DFT-r2SCAN predicts that Cr at the Ru(0001)/Ta-terminated WC-type TaN(0001) coincidence interface (solute coverage 1 atom per 1.01 nm², 16:13 coincidence cell, 13.9° rotation, TaN strained 2.2% and 2.2%) (remark: not checked against measurements; an idealized interface, with no sites tried inside the TaN) has a segregation energy from a substitutional site in bulk Ru (negative if bound) (most stable site) of -0.08 eV.
BEEF-vdW on rescaled rev-vdW-DF2 geometries gives Rh in place of one Ir atom 0.6 Å below the Si-terminated IrSi(011) surface (axes b < a < c) (remark: the same calculation in rev-vdW-DF2 missed its lab check on pure metals) a substitution energy (Rh taken from solid Rh, Ir returned to solid Ir) of -0.32 eV and a segregation energy (from the like site 3.5 Å deep, negative if this site is favored) of 0.00 eV.
HSE06 on r2SCAN geometries gives a Ga atom (neighbours O at 1.83, 1.83, 1.86 and 1.88 Å; nearest metal In at 3.18 Å; 7.27 Å from the defect) at an O vacancy (charge +1; the missing O was bonded to 2 Ga and 1 Zn; nearest metals Ga at 1.9 Å, Zn at 2.3 Å, Ga at 2.4 Å, Zn at 3.1 Å and Ga at 3.5 Å) in amorphous In-Ga-Zn oxide (In:Ga:Zn = 1:1:2) (remark: a learned potential made the glass; this form is never the stable one in HSE06) a net s spin on the atom (in its PAW sphere) of 0.006 electrons, a net p spin on the atom (in its PAW sphere) of 0.008 electrons and a net d spin on the atom (in its PAW sphere) of 0.001 electrons.
PBEsol ΔSCF on r2SCAN+rVV10 geometries gives a C atom (bonded to 3 H and N; C-N 1.49 Å) of intact adsorbed Zr(NEtMe)4 on bare (0001)-oriented β-Si3N4 surface (surface concentration Γ = 0.67 nm⁻²) (remark: its lab check passed, but had no case like this; the surface is metastable, as it has a lower form; partly dissociated, with a bond stretched by over 18%) a core-level C 1s binding energy (from the vacuum level of the adsorbate-free surface, calibrated to one measured line) of 290.43 eV.